First-principles data

| crystal | space group | case | theory | remark | result |
|---|---|---|---|---|---|
| trigonal WMoS2Se2 | No. 156 | neutral S_W, 24-site supercell | PBE+D3(BJ) | doubtful: the moment doesn't fit the electron count, so bands are partly filled on this k-mesh | total magnetic moment per cell 0.512 μB; maximum site-projected spin moment 0.058 μB |
| gamma-TaNO | - | (110) slab, 3.7 Å thick film | DFT-PBEsol | - | surface energy 0.89 J/m² |
| trigonal Ni2SbPS6 | No. 157 | - | rev-vdW-DF2 | doubtful: the moment doesn't fit the electron count, so bands are partly filled on this k-mesh | maximum site-projected spin moment 0.552 μB |
| trigonal potassium hexafluorotitanate(IV) (K2TiF6) | No. 164 | neutral Va_K, 27-site supercell | DFT-PBEsol | - | total magnetic moment per cell 1 μB; maximum site-projected spin moment 0.091 μB |
| cubic yttrium platinum antimonide (YPtSb) | No. 216 | Zr_Y, 1 out of 8 | MACE-MPA-0+D3(BJ) (machine-learned potential) | - | substitutional energy 0.60 eV |
| Ti2Co4AgAl | Cmmm | (100) surface, 12.1 Å film | DFT-PBE | doubtful: it includes the strain energy of another functional's geometry | surface energy 2.24 J/m² |
| monoclinic Cd3HgSe3S | No. 6 | - | DFT-PBE | - | average volume per atom 28.9 A^3/atom |
| monoclinic scandium orthoaluminate (ScAlO3) | No. 12 | - | DFT-PBEsol | - | minimum distance between any two atoms 1.766 Å |